Simulation summary

LDA run on GaAlAsBi [R3m], Ga_As× defect, 28-atom cell finished: density of states within about 0.4 eV of the Fermi level = 0.213 states/eV per atom
revPBE run on CuInO2 [P3m1] finished: density of states within about 0.2 eV of the Fermi level = 0.456 states/eV per atom, mean Fermi velocity = 1.763 10⁵ m/s
PBE run on NbWO4 [I-4m2], (100) surface, 4.0 Å film finished: density of states within about 0.2 eV of the Fermi level = 0.449 states/eV per atom
PBE run on KTlI2 [P4/mmm], (110) surface, 12.2 Å film finished: calculated band gap = 2.62 eV
HSE06@PBE run on α-PbO2-type GeO2 [Pbcn], (100) surface, 4.3 Å film finished: calculated band gap = 3.72 eV; vs experiment: bulk GeO2 (rutile, P42/mnm): band gap 4.68 eV
PBE run on Nb2TiC3 [C2/m], Si substituting for C (site 1 of 2), 1 in 15 finished: lattice constant a = 5.503 Å, lattice constant b = 9.507 Å, lattice constant c = 3.172 Å, mean distance from the doped site to its 6 nearest neighbours = 2.413 Å, change in volume per atom = 3.380 %
HSE06@PBE run on Ga₂InAs₃ (010) surface [Imm2], 18.3 Å film finished: electron affinity = 3.97 eV
r²SCAN run on HfGeZrTiO₈ [C2], V_O× defect (next to 1 Ge), 24-atom cell finished: largest shift of a host atom = 0.345 Å
r2SCAN+D3(BJ) run on Pt₂Sn₂SbS₇ [Pm], middle pair (remark: doubtful) finished: interaction energy of the pair (negative for attraction) = -0.230 eV
MACE-MPA-0 (machine-learned potential) run on monoclinic ZrO₂ [P2₁/c], Y_Zr defect, 1 in 8 finished: substitution energy = 1.28 eV
PBEsol run on Zn₆CdMgO₈ [Cm] finished: mean electron mass = 0.14 m_e
PBEsol+D3 run on BiSb₃Se₃Te₃ [Cm], As_Se defect (site 2 of 3), 1 in 9 finished: calculated widest gap near the Fermi level = 0.296 eV, calculated gap between filled and empty levels = 0.000 eV
PBEsol run on CuLaSb₂ (100) surface [P4/nmm], 6.5 Å film finished: mean distance to the nearest neighbour = 2.817 Å, distance between the film's outermost nuclei = 4.791 Å, shortest distance between two atoms = 2.538 Å
PBE+D3(BJ) run on ordered In₀.₅Ga₀.₅S [P-3m1], As_S defect (next to 3 Ga), 25% As finished: calculated gap between filled and empty levels = 0.000 eV
PBEsol run on NbZr₂N₃ (010) surface [Immm], 6.8 Å film finished: work function = 2.71 eV
WC run on MnSb [P6₃/mmc] finished: density of states within about 0.4 eV of the Fermi level = 0.884 states/eV per atom, spin polarisation near the Fermi level = -34.40 %, largest spin moment on one atom = 2.891 μB; vs experiment: ordered moment 3.3 μB (NiAs type, powder, for Mn, 293 K, magnetic form factor extrapolated to zero scattering vector, neutron diffraction)
PBE run on AlIn₅As₆ [Cm] finished: energy of formation = -0.27 eV/atom
SevenNet-0 (machine-learned potential) run on rocksalt ZrN (001) surface [Fm-3m], 18.2 Å film finished: surface energy = 1.07 J/m2
HSE06@PBE run on Al₆As₃SbP₂ (010) surface [Cm], 18.1 Å film finished: electron affinity = 4.19 eV
PET-OMat-S (machine-learned potential) run on Si₂CGe (11-20) surface [P3m1], 5.2 Å film finished: surface energy = 0.65 J/m2
LDA run on NiBr₂, 2D sheet finished: ionization energy = 6.13 eV
PET-OMat-S (machine-learned potential) run on ordered In₀.₄Ga₀.₆Sb [Cm], Gaᵢ× defect, 30-atom cell, from the pure elements finished: defect formation energy = 0.96 eV
PBE run on Sc3AlN4 [Pm-3m], neutral Li interstitial, 32-atom cell, from the pure elements finished: defect formation energy = 2.39 eV
PBE run on Al₅W (10-10) surface [P6₃22], 8.4 Å film (remark: doubtful: it includes the strain energy of another functional's geometry) finished: surface energy = 2.04 J/m2